Simulation summary

KLuS2 in R-3m by LDA => m$_{h}$* (harmonic average over directions) 0.475 mₑ
Hf$_{2}$LaKO$_{6}$ in Amm2, No. 38 by PBE => m$_{h}$* (harmonic average over directions) 1.295 mₑ
defect chalcopyrite Ga$_{2}$HgSe$_{4}$, +1.5% strain along [001], no Poisson relaxation by PBEsol => m$_{h}$* (harmonic average over directions) 0.214 mₑ, energy relative to the unstrained structure 0.806 meV per atom, stress along the uniaxial loading direction (positive for tension) 0.799 GPa
MoW$_{2}$O$_{9}$ in P-3m1, No. 164, (0001) plane strained biaxially by +1% by PBE (remark: doubtful) => m$_{h}$* (harmonic average over directions) 1.746 mₑ
TiSiC$_{2}$ in P3m1, No. 156, P = 12 GPa by LDA (remark: doubtful) => m$_{h}$* (harmonic average over directions) 1.423 mₑ
Ca8Sb4OH2 in I4/mmm by PBEsol => m$_{h}$* (harmonic average over directions) 0.352 mₑ
MgGeN$_{2}$ in P3m1, No. 156 by SCAN (remark: doubtful) => m$_{h}$* (harmonic average over directions) 0.461 mₑ
TaBiSr$_{2}$O$_{6}$ in Pmm2, No. 25, P = 8 GPa by PBEsol (remark: doubtful) => m$_{h}$* (harmonic average over directions) 1.285 mₑ